Simulation summary

| crystal | symmetry | system | functional | remark | result |
|---|---|---|---|---|---|
| Ge3Si7 | Imm2 | +1% uniaxial strain along [010] | Tersoff (force field) | - | strain energy 0.921 meV/atom; uniaxial stress (tension positive) 1.432 GPa |
| Br2ICl | C2/m | -1.5% biaxial strain in the (001) plane | rVV10 | doubtful: it relaxed to a cell whose proportions differ from the given one's by over 8% | strain energy 0.842 meV/atom; average of the two in-plane principal stresses (tension taken as positive) -0.279 GPa |
| Ga2SbS4 | I4/m | +2.4% biaxial strain in the (001) plane, other dimensions held | MACE-MPA-0 (machine-learned potential) | - | strain energy 2.421 meV/atom; average of the two in-plane principal stresses (tension taken as positive) 0.580 GPa |
| wurtzite beryllium monosulfide | - | +1% biaxial strain in the (0001) plane | AM05 | - | strain energy 1.944 meV/atom; average of the two in-plane principal stresses (tension taken as positive) 2.194 GPa |
| Mg2Zn3Al | R-3m | -1.6% biaxial strain in the (0001) plane | N12 | doubtful | strain energy 3.139 meV/atom |
| stannite-type copper zinc tin selenide | - | -2.4% uniaxial strain along [110] | PBEsol+U | - | strain energy 3.059 meV/atom; uniaxial stress (tension positive) -1.802 GPa |
| Li4AgCl5 | R3m | +2% uniaxial strain along [1-100], other dimensions held | PET-MAD-S 1.6 (machine-learned potential) | - | strain energy 0.946 meV/atom; uniaxial stress (tension positive) 0.701 GPa |
| In2BiSbSe4 | P2/m | -0.8% biaxial strain in the (001) plane | PET-OMAD-S (machine-learned potential) | - | strain energy 0.374 meV/atom; average of the two in-plane principal stresses (tension taken as positive) -0.314 GPa |
| HfZrS3Se | Pm | -1% uniaxial strain along [001] | r²SCAN+D3(BJ) | - | strain energy 0.960 meV/atom; uniaxial stress (tension positive) -1.328 GPa |
| Cs2AuAs | Cmcm | +1.5% biaxial strain in the (001) plane | r²SCAN | - | strain energy 1.797 meV/atom; average of the two in-plane principal stresses (tension taken as positive) 0.502 GPa |
| zinc-blende GaSb | F-43m | -1% biaxial strain in the (001) plane | optB86b-vdW | - | strain energy 1.422 meV/atom; average of the two in-plane principal stresses (tension taken as positive) -0.806 GPa |
| Cs2SrF4 | I4/mmm | -0.5% biaxial strain in the (001) plane | GGA-PBEsol | - | strain energy 0.264 meV/atom; average of the two in-plane principal stresses (tension taken as positive) -0.366 GPa |
| Ba2La4SO7 | R3m | +1.5% biaxial strain in the (0001) plane | GGA-PBEsol | - | strain energy 4.306 meV/atom; average of the two in-plane principal stresses (tension taken as positive) 2.159 GPa |
| zinc-blende CdS | F-43m | +0.5% uniaxial strain along [001] | r²SCAN | - | strain energy 0.058 meV/atom; uniaxial stress (tension positive) 0.133 GPa |
| GeSi2 | I41/amd | +2% uniaxial strain along [100] | Tersoff (force field) | - | strain energy 3.723 meV/atom; uniaxial stress (tension positive) 2.877 GPa |
| hexagonal LiO | P63/mmc | -1% uniaxial strain along [11-20] | r²SCAN | - | strain energy 0.514 meV/atom; uniaxial stress (tension positive) -1.584 GPa |
| Ag10PtAu | Fmmm | -1.5% biaxial strain in the (100) plane | EAM (force field) | - | strain energy 3.987 meV/atom; average of the two in-plane principal stresses (tension taken as positive) -2.614 GPa |
| hexagonal WSi2 | P6222 | +1% uniaxial strain along [1-100] | r²SCAN | - | strain energy 1.650 meV/atom; uniaxial stress (tension positive) 3.907 GPa |
| PdAuNiSn2 | P3m1 | -0.5% biaxial strain in the (10-10) plane | MACE-MPA-0 (machine-learned potential) | - | strain energy 0.289 meV/atom; average of the two in-plane principal stresses (tension taken as positive) -0.471 GPa |
| B2PAs | I-42d | -3% uniaxial strain along [110] | GGA-PBEsol | - | strain energy 12.77 meV/atom; uniaxial stress (tension positive) -11.16 GPa |
| Cd2Zn3S2Te3 | R3m | +1.6% biaxial strain in the (0001) plane | r²SCAN | - | strain energy 4.126 meV/atom; average of the two in-plane principal stresses (tension taken as positive) 1.479 GPa |
| In4AlPAs4 | R3m | -3% uniaxial strain along [11-20] | r²SCAN | - | strain energy 6.870 meV/atom; uniaxial stress (tension positive) -2.772 GPa |
| Cs2MgH4 | I4/mmm | +1.6% uniaxial strain along [100] | AM05 | - | strain energy 0.526 meV/atom; uniaxial stress (tension positive) 0.523 GPa |
| Mg2HfO4 | C2/m | -2.25% biaxial strain in the (100) plane, other dimensions held | GGA-PBEsol | - | strain energy 14.07 meV/atom; average of the two in-plane principal stresses (tension taken as positive) -8.188 GPa |
| NiZrO3 | R-3 | +1.5% biaxial strain in the (10-10) plane | rigid-ion Morse (force field) | - | strain energy 4.281 meV/atom; average of the two in-plane principal stresses (tension taken as positive) 3.829 GPa |
| In2AlGaSe4 | P1 | -0.8% biaxial strain in the (001) plane | r²SCAN | - | strain energy 0.745 meV/atom; average of the two in-plane principal stresses (tension taken as positive) -0.469 GPa |
| Cd3Zn2STe4 | Cm | -3.6% biaxial strain in the (010) plane, other dimensions held | r²SCAN | - | strain energy 28.79 meV/atom; average of the two in-plane principal stresses (tension taken as positive) -4.553 GPa |
| Ga2Al2N3P | Cmm2 | +0.5% biaxial strain in the (001) plane | r²SCAN | - | strain energy 0.507 meV/atom; average of the two in-plane principal stresses (tension taken as positive) 1.137 GPa |
| titanium(IV) oxide(B) | C2/m | +0.75% shear strain between [001] and [010] | GFN1-xTB (tight binding) | - | strain energy 0.133 meV/atom; shear stress 0.537 GPa |
| Ta3NbCo4Ge4 | P-43m | -0.5% uniaxial strain along [110] | r²SCAN | - | strain energy 0.342 meV/atom; uniaxial stress (tension positive) -1.446 GPa |
| La3CuSnSe7 | P63 | -1.2% biaxial strain in the (0001) plane | r²SCAN | - | strain energy 1.319 meV/atom; average of the two in-plane principal stresses (tension taken as positive) -0.641 GPa |
| RbGaH4 | F-43m | +0.5% biaxial strain in the (111) plane | LDA | - | strain energy 0.062 meV/atom; average of the two in-plane principal stresses (tension taken as positive) 0.114 GPa |